DFT results

crystal; symmetry; system; theory; remark; result
Al2O3 on (0001)-oriented GaN; -; "Ga atom (bonded to 1 O at 1.89 Å and 3 N at 1.95 to 1.96 Å; 2.3 Å from the defect's centre; 0.7 Å into the GaN from the interface at the Ga face (0001) of GaN) at interstitial H (charge +1; 2.2 Å into the GaN from the interface at the Ga face (0001) of GaN) in a stack"; r2SCAN ΔSCF on HSE06 geometries; "atoms' shifts narrowly missed their lab check; one small model of the interface; the glass has partly ordered"; ΔBE (Ga 2p, same atom, with defect minus without) 0.40 eV
amorphous In-Ga-Zn oxide (In:Ga:Zn = 2:3:1); -; "Ga atom (with a share of the trapped electrons; neighbours O at 1.85, 1.85 and 1.94 Å; nearest metal In at 2.70 Å; 1.68 Å from the defect) at an O vacancy with one H 2.5 Å away (charge -1; as H on metal; the missing O was bonded to 2 In, 1 Ga and 1 Zn; the metals nearest to the vacant site are In at 1.6 Å, Ga at 1.7 Å, Zn at 2.3 Å, In at 2.6 Å and In at 3.5 Å)"; HSE06 ΔSCF on r2SCAN geometries; "not checked against measurements; a learned potential made the glass; metals trap two of the electrons, and in HSE06 such forms are almost never as stable as charge +1; without the cell's charged background, about 0.2 eV higher per unit of positive charge"; Ga 2p XPS binding energy shift vs. the mean over Ga atoms in the defect-free film -0.87 eV
monoclinic Ga2O3; -; Li_i–S_O pair, charge +1, on the O site with 3 Ga at 1.84 to 1.94 Å, atom: Ga with 3 O at 1.82 to 1.85 Å and 1 S at 2.17 Å, 2.2 Å from the defect; r2SCAN ΔSCF; such values missed their lab check, which had only other elements; "ΔEB(Ga 2p) relative to the same site in the perfect lattice 0.37 eV; Ga 2p BE shift referenced to the mean over Ga sites in the pristine host 0.42 eV; initial-state contribution to the Ga 2p core-level shift relative to the same site in the perfect crystal 0.65 eV; ΔEB(Ga 2p) due to final-state effects (vs. the same site in the pristine host) -0.28 eV"
a-GaZnO (Ga:Zn = 5:1); -; "Ga atom (neighbours O at 1.89, 1.90, 1.97 and 2.01 Å; H at 1.62 Å; nearest metal Ga at 2.97 Å; 1.62 Å from the defect) at an O vacancy holding two H (charge 0; as two H on metals; the missing O was bonded to 3 Ga; nearest metals Ga at 1.7 Å, Ga at 1.9 Å, Ga at 2.0 Å, Ga at 3.2 Å and Zn at 3.2 Å)"; LAK ΔSCF on r2SCAN geometries; "not checked against measurements; a learned potential made the glass; includes a lasting rearrangement of the glass"; Ga 2p XPS binding energy shift vs. the mean over Ga atoms in the defect-free film -0.34 eV
Al0.25Ga0.75N/GaN(0001) with the Al0.25Ga0.75N coherently strained to the substrate; -; "Ga atom (bonded to 3 N at 1.95 to 2.00 Å; 1.9 Å from the defect's centre; 6.1 Å into the GaN from the interface at the Ga face (0001) of GaN) at an N vacancy (charge 0; spin moment 1 μB; 6.2 Å into the GaN from the interface at the N face (000-1) of GaN) in a stack"; r2SCAN ΔSCF on HSE06 geometries; "atoms' shifts narrowly missed their lab check; one small model of the interface; the alloy is an ordered stand-in; the mean of any spin-split line"; ΔBE (Ga 2p, same atom, with defect minus without) -0.25 eV
zinc-blende GaSb; F-43m; vacancy of Sb, charge -1, atom: Ga with 3 Sb at 2.71 to 2.96 Å and 1 Ga at 2.84 Å, 2.1 Å from the defect; PBEsol ΔSCF on r2SCAN geometries; "such values missed their lab check, which had only other elements; metastable, as the same atoms form a lower defect; one k-point can split like atoms by about 0.3 eV; less sure, as charge may have moved towards the hole"; Ga 2p core-level shift relative to the perfect crystal -0.31 eV
SiO2 on (1-100)-oriented GaN; -; "Ga atom (bonded to 1 H at 1.54 Å and 3 N at 1.97 to 2.01 Å; bonded to the added H; 0.7 Å into the GaN from the interface) at an N vacancy with added 2 H (charge 0; spin moment 1 μB; 0.3 Å into the amorphous SiO2 from the interface) in a stack"; PBEsol ΔSCF on HSE06 geometries; "atoms' shifts narrowly missed their lab check; one small model of the interface; the mean of any spin-split line; atoms move off their sites; a lower structure may be missing"; ΔEB(Ga 2p) with respect to the mean EB inside the GaN without the defect -0.17 eV
bilayer of a-Al2O3 on top of a-InGaZnO4; -; "Ga atom (bonded to 5 O at 1.81 to 2.21 Å; 3.7 Å from the defect's centre; 0.9 Å into the amorphous InGaZnO4 from the interface) at C on O's site with added H (charge +7; 4.6 Å into the amorphous InGaZnO4 from the interface) in a stack"; PBEsol ΔSCF on HSE06 geometries; "atoms' shifts narrowly missed their lab check; one small model of the interface; includes a wider rearrangement of the stack; an unsure alignment; atoms move off their sites"; "Ga 2p binding energy shift relative to the average inside the defect-free amorphous InGaZnO4 1.48 eV; initial-state part of ΔEB(Ga 2p) w.r.t. the mean EB of interior sites in amorphous InGaZnO4 with the defect absent 1.22 eV; core-hole screening part of the gallium 2p XPS peak shift from the mean position inside the defect-free amorphous InGaZnO4 layer 0.26 eV"
amorphous Ga-Zn oxide (Ga:Zn = 1:5); -; "Ga atom (neighbours O at 1.84, 1.85 and 1.86 Å; H at 1.62 Å; nearest metal Zn at 3.02 Å; 1.62 Å from the defect) at an O vacancy holding two H (charge +2; as one H on metal and a hydroxyl; the missing O was bonded to 2 Ga and 1 Zn; nearest metals Ga at 1.7 Å, Zn at 2.0 Å, Ga at 2.9 Å, Zn at 3.0 Å and Ga at 3.3 Å)"; r2SCAN ΔSCF; "not checked against measurements; a learned potential made the glass; without the cell's charged background, about 0.2 eV higher per unit of positive charge"; Ga 2p XPS binding energy shift vs. the mean over Ga atoms in the defect-free film 0.45 eV
a-GaZnO (Ga:Zn = 2:1); -; "Ga atom (neighbours O at 1.80, 1.87, 1.88 and 1.88 Å; nearest metal Ga at 2.87 Å; 2.11 Å from the defect) at an O vacancy (charge +2; the missing O was bonded to 2 Ga and 2 Zn; nearest metals Ga at 2.1 Å, Zn at 2.2 Å, Ga at 2.4 Å, Ga at 3.5 Å and Zn at 3.5 Å)"; LAK ΔSCF on r2SCAN geometries; "not checked against measurements; a learned potential made the glass; includes a lasting rearrangement of the glass; without the cell's charged background, about 0.2 eV higher per unit of positive charge"; Ga 2p XPS binding energy shift vs. the mean over Ga atoms in the defect-free film 0.44 eV
GaN; -; Ga_i–Cd_Ga pair, charge 0, atom: Ga with 3 N at 1.93 to 2.07 Å, 5 Ga at 2.27 to 2.59 Å and 1 Cd at 2.71 Å, part of the defect; r2SCAN ΔSCF; such values missed their lab check, which had only other elements; "Ga 2p core-level shift relative to the perfect crystal 0.08 eV; initial-state contribution to the Ga 2p core-level shift relative to the perfect crystal 0.62 eV; final-state contribution to the Ga 2p core-level shift relative to the perfect crystal -0.54 eV"
non-crystalline In–Ga–Zn oxide with [In]:[Ga]:[Zn] = 3:1:1; -; "nearest metal to an H on metal at an O vacancy holding one H (charge -1; with two electrons trapped on metals)"; LAK ΔSCF on r2SCAN geometries; "not checked against measurements; a learned potential made the glass; without the cell's charged background, about 0.2 eV higher per unit of positive charge; most sites may ionize in a larger cell; some sites include a lasting rearrangement of the glass; most sites are probably less stable than at charge +1"; "Ga 2p ⟨ΔEb⟩ over 5 Ga sites (zero at the mean Ga binding energy of the film without defects) -0.24 eV; min. ΔBE(Ga 2p) (5 Ga sites, vs. mean Ga BE of the defect-free film) -0.62 eV; XPS binding-energy shift of Ga 2p from the gallium average in the defect-free film (highest value among 5 sites where the probed atom is Ga) 0.05 eV; In 3d ⟨ΔEb⟩ over 11 In sites (zero at the mean In binding energy of the film without defects) -0.03 eV; min. ΔBE(In 3d) (11 In sites, vs. mean In BE of the defect-free film) -0.33 eV; XPS binding-energy shift of In 3d from the indium average in the defect-free film (highest value among 11 sites where the probed atom is In) 0.32 eV"